1. O-Hf3 dangling bond near the amorphous-HfO2/monolayer-WS2 heterointerface, 1.5 Å deep in a-HfO2, measured from interface 2: r2SCAN+rVV10 (remark: one site in one model; one charge is only metastable; the same calculation in HSE06 missed its lab check) ε(0/-1) − E_VBM (monolayer WS2) -0.26 eV